BaMn2SbBi (P3m1), at the lattice parameters of CaMn2SbBi by DFT (LDA) → average nearest-neighbor distance 2.620 Å, mean bond length between the Ba site and its 6 nearest neighbours 3.218 Å